Computed values

| Crystal | Space group | System | Theory | Result |
|---|---|---|---|---|
| cubic Nb<sub>4</sub>Co<sub>4</sub>Si<sub>3</sub>Ge | P-43m, #215 | - | PBEsol | longitudinal speed of sound in a polycrystal 7.010 km/s; transverse speed of sound in a polycrystal 3.934 km/s; elastic Debye temperature 534.0 K |
| tetragonal ThOsSi<sub>3</sub> | I4mm, #107 | neutral Th<sub>Os</sub> defect, supercell size: 25 atoms | r2SCAN+D3(BJ) | density of states within about 0.4 eV of the Fermi level 0.473 states/eV per atom |